Calculated properties

formula, case, method, remark, adsorption energy of the reacted state relative to the gas-phase molecule (negative if exothermic) [eV]
"SiMe3Cl adsorbed on hydroxylated monoclinic ZrO2(001), with 7.5 bridging OH per nm²", "coverage 0.93 per nm², reacted: split into SiC3H9 (on O) and Cl (on Zr), 1 Si-Cl bond opened", HSE06-D3//r²SCAN+rVV10, not checked against measurements; other products may be lower, -1.46
"CF₂ adsorbed on InP(100)-(2×2), ending in P dimers with one H each", "coverage 0.72 per nm², reacted: its C on 2 P, inserted into a surface bond, and in the surface 1 P-P bond opened", HSE06-D3//r²SCAN+rVV10, not checked against measurements; other products may be lower, -2.21
Si₂Cl₆ adsorbed on fluorinated rutile TiO₂(110) with 5.2 terminal and 5.2 bridging F per nm², "coverage 0.87 per nm², reacted: split into 2 × SiFCl3 (with F from the surface, unbound), 1 Si-Si bond opened", HSE06-D3//r²SCAN+rVV10, "not checked against measurements; electrons probably enter the slab's conduction band, so it's sensitive to the cell and method; depends on the slab's thickness; the surface is metastable, as it has a lower form; other products may be lower", -2.45
WCl5 adsorbed on bare GaN(10-10), "coverage 1.01 per nm², reacted: split into WCl4 (on Ga and N) and Cl (on Ga), 1 W-Cl bond opened", RPBE-D3//r²SCAN+rVV10, not checked against measurements; other products may be lower, -4.13
InMe3 adsorbed on bare β-Si3N4(10-10), "coverage 0.76 per nm², reacted: split into InCH3 (on N) and 2 × CH3 (on Si), 2 In-C bonds opened", r²SCAN+rVV10, not checked against measurements, -7.38
O3 adsorbed on bare zinc-blende ZnS(110), "coverage 0.82 per nm², reacted: split into 3 × O (on S and Zn), 2 O-O bonds opened", ωB97M-V//r²SCAN+rVV10, the same calculation in r2SCAN+rVV10 missed its lab check; other products may be lower, -7.22
"GaEt3 adsorbed on Ge(100)-(2×1), with one Cl on each dimer atom", "coverage 0.78 per nm², reacted: split into GaC4H10Cl (with Cl from the surface, on Cl) and C2H5 (on Ge), 1 Ga-C bond opened", r²SCAN+rVV10, not checked against measurements; other products may be lower, -1.72
"CF₂/F-covered AlN(0001), 3 F per 4 top Al", "coverage 1.00 per nm², reacted: split into C (on Al and N) and 2 × F (on Al), 2 C-F bonds opened", ωB97M-V//r²SCAN+rVV10, not checked against measurements; the slab has an unscreened polarization field; other products may be lower, -4.77
HI on clean monoclinic HfO₂(1̄11), "coverage 0.76 per nm², reacted: split into I (on Hf) and H (on O), 1 I-H bond opened", ωB97M-V//r²SCAN+rVV10, not checked against measurements; other products may be lower, -2.37
MoF₆ on bare La₂O₃(0001) in its hexagonal polymorph, "coverage 0.83 per nm², reacted: split into MoOF5 (with O from the surface, on La) and F (on La), 1 Mo-F bond opened", rev-vdW-DF2//r²SCAN+rVV10, not checked against measurements; other products may be lower, -3.51
HBr on the clean SrO-terminated tetragonal SrTiO₃(001) surface, "coverage 0.83 per nm², reacted: split into Br (on Sr) and H (on O), 1 Br-H bond opened", rev-vdW-DF2//r²SCAN+rVV10, not checked against measurements; the real surface's reconstruction is left out; other products may be lower, -2.61
HCOOH on the clean bixbyite In₂O₃(111) surface, "coverage 0.56 per nm², reacted: split into CHO2 (on In) and H (on O), 1 O-H bond opened", rev-vdW-DF2//r²SCAN+rVV10, other products may be lower, -2.26
CF₂ on unpassivated amorphous Al₂O₃, "coverage 0.90 per nm², reacted: split into CF (on Al and O) and F (on Al), 1 C-F bond opened", ωB97M-V//r²SCAN+rVV10, "not checked against measurements; one small patch, and a learned potential made the glass; other products may be lower", -3.36
OH on the hydrogen-terminated diamond (111) surface (one H per top-layer C atom), "coverage 1.14 per nm², reacted: OH2 (with H from the surface, unbound)", HSE06-D3//r²SCAN+rVV10, not checked against measurements, -1.11
InMe3 adsorbed on bare rutile GeO2(110), "coverage 0.93 per nm², reacted: split into InC2H6 (on O) and CH3 (on Ge), 1 In-C bond opened", HSE06-D3//r²SCAN+rVV10, not checked against measurements; depends on the slab's thickness, -3.09
C2H5SH adsorbed on the clean IrO₂(110) surface, "coverage 0.83 per nm², reacted: split into C2H5S (on Ir) and H (on O), 1 S-H bond opened", r²SCAN+rVV10, this method missed its lab check; the thin slab distorts; other products may be lower, -3.81